Simulation summary

a free-standing (001) film of 6 cation layers cut from polar orthorhombic (Pca21) Hf0.5Zr0.5O2, polar axis c, Hf and Zr in alternate planes, 1×2 cell, with 2 × (OH⁻ added on the positive face and H⁺ added on the negative face), doped with 1 Sr for Hf and 1 O vacancy per 53 Å² cell, dopants in the middle layers by r2SCAN on r2SCAN+rVV10 geometries (remark: not checked against measurements; the doped film is only metastable; sensitive to the arrangement of H; its sign can depend on which middle layer the dopants took) => change in the vacuum level difference across the slab relative to the undoped slab (positively polarised face minus negatively polarised face) -0.41 eV
a free-standing (001) film of 6 cation layers cut from polar orthorhombic (Pca21) HfO2, polar axis c, 1×2 cell, with 2 × (OH⁻ added on the positive face and H⁺ added on the negative face), doped with 1 La for Hf and 1 F for O per 52 Å² cell, dopants in the middle layers by LDA on r2SCAN+rVV10 geometries (remark: not checked against measurements; sensitive to the arrangement of H; its sign can depend on which middle layer the dopants took) => change in the vacuum level difference across the slab relative to the undoped slab (positively polarised face minus negatively polarised face) -1.11 eV
a free-standing (001) film of 6 cation layers cut from polar orthorhombic (Pca21) HfO2, polar axis c, 1×2 cell, with 2 × (OH⁻ added on the positive face and H⁺ added on the negative face), doped with 2 Dy for Hf and 1 O vacancy per 52 Å² cell, dopants in the middle layers by LDA on r2SCAN+rVV10 geometries (remark: not checked against measurements; the doped film is only metastable; sensitive to the arrangement of H; its sign can depend on which middle layer the dopants took) => change in the vacuum level difference across the slab relative to the undoped slab (positively polarised face minus negatively polarised face) -1.39 eV
isolated slab with 6 metal-atom layers built from bulk ferroelectric Pca21 Hf0.5Zr0.5O2 in the (001) orientation, polar axis c, Hf and Zr in alternate planes, 1×2 cell, with 2 × (OH⁻ added on the positive face and H⁺ added on the negative face), doped with 1 La for Hf and 1 interstitial H per 53 Å² cell, dopants in the middle layers by PBEsol on r2SCAN+rVV10 geometries (remark: not checked against measurements; includes a lasting rearrangement of the host; sensitive to the arrangement of H; its sign can depend on which middle layer the dopants took) => change in the vacuum level difference across the slab relative to the undoped slab (positively polarised face minus negatively polarised face) -0.97 eV
isolated slab with 6 metal-atom layers built from bulk ferroelectric Pca21 HfO2 in the (001) orientation, polar axis c, 1×2 cell, with 2 × (OH⁻ added on the positive face and H⁺ added on the negative face), doped with 1 Nb for Hf and 1 N for O per 52 Å² cell, dopants in the outermost cation layer at the polarization's positive face by PBEsol on r2SCAN+rVV10 geometries (remark: not checked against measurements; includes a lasting rearrangement of the host; sensitive to the arrangement of H) => change in the vacuum level difference across the slab relative to the undoped slab (positively polarised face minus negatively polarised face) -0.54 eV
a free-standing (001) film of 6 cation layers cut from polar orthorhombic (Pca21) HfO2, polar axis c, 1×2 cell, with 2 × (OH⁻ added on the positive face and H⁺ added on the negative face), doped with 2 In for Hf and 1 O vacancy per 52 Å² cell, dopants in the middle layers by PBEsol on r2SCAN+rVV10 geometries (remark: not checked against measurements; sensitive to the arrangement of H; its sign can depend on which middle layer the dopants took) => change in the vacuum level difference across the slab relative to the undoped slab (positively polarised face minus negatively polarised face) -1.36 eV
isolated slab with 6 metal-atom layers built from bulk ferroelectric Pca21 HfO2 in the (001) orientation, polar axis ∥ c, per 1×2 cell (52 Å²): 2 adsorbed OH⁻ (+P face), 2 adsorbed H⁺ (−P face), 1 Zr_Hf (outermost cation layer, −P face) by r2SCAN on r2SCAN+rVV10 geometries (remark: not checked against measurements; sensitive to the arrangement of H) => change in the vacuum level difference across the slab relative to the undoped slab (positively polarised face minus negatively polarised face) 0.02 eV
isolated slab with 6 metal-atom layers built from bulk ferroelectric Pca21 HfO2 in the (001) orientation, P along [001], 1×2 supercell, 2 each of OH⁻ on the (+) polar surface and H⁺ on the (−) polar surface, Hf-site doping with 2 Sm plus 1 O vacancy per 52 Å² supercell, Sm in cation layer 1 counted from the (−) surface by r2SCAN+rVV10 (remark: not checked against measurements; sensitive to the arrangement of H) => change in the vacuum level difference across the slab relative to the undoped slab (positively polarised face minus negatively polarised face) 0.26 eV
isolated slab with 6 metal-atom layers built from bulk ferroelectric Pca21 HfO2 in the (001) orientation, 1×2 slab, polar c axis, OH⁻ and H⁺ adsorbed on the positive and negative faces respectively (2 each), 2 Al-for-Hf substitution and 1 O vacancy, counts per 52 Å² cell, dopants mid-slab by r2SCAN on r2SCAN+rVV10 geometries (remark: not checked against measurements; the doped film is only metastable; sensitive to the arrangement of H; its sign can depend on which middle layer the dopants took) => change in the vacuum level difference across the slab relative to the undoped slab (positively polarised face minus negatively polarised face) -0.41 eV
isolated slab with 6 metal-atom layers built from bulk ferroelectric Pca21 HfO2 in the (001) orientation, polar axis c, 1×2 cell, with 2 × (OH⁻ added on the positive face and H⁺ added on the negative face), doped with 1 Ti for Hf per 52 Å² cell, dopants in the middle layers by PBEsol on r2SCAN+rVV10 geometries (remark: not checked against measurements; sensitive to the arrangement of H; its sign can depend on which middle layer the dopants took) => change in the vacuum level difference across the slab relative to the undoped slab (positively polarised face minus negatively polarised face) 0.00 eV
isolated slab with 6 metal-atom layers built from bulk ferroelectric Pca21 HfO2 in the (001) orientation, P along [001], 1×2 supercell, 2 each of OH⁻ on the (+) polar surface and H⁺ on the (−) polar surface, Hf-site doping with 2 Lu plus 1 O vacancy per 52 Å² supercell, Lu in cation layer 1 counted from the (−) surface by r2SCAN on r2SCAN+rVV10 geometries (remark: not checked against measurements; sensitive to the arrangement of H) => change in the vacuum level difference across the slab relative to the undoped slab (positively polarised face minus negatively polarised face) 0.19 eV
a free-standing (100) film of 6 cation layers cut from polar orthorhombic (Pca21) Hf0.5Zr0.5O2, polar axis c, Hf and Zr in alternate planes, 1×2 cell, bare, doped with 1 Ge for Hf per 51 Å² cell, dopants in the middle layers by r2SCAN+rVV10 (remark: not checked against measurements; includes the doped film's leaving its phase; its sign can depend on which middle layer the dopants took) => vacuum-level offset relative to its undoped value (high-E_vac face minus low-E_vac face, labelled prior to doping) -0.13 eV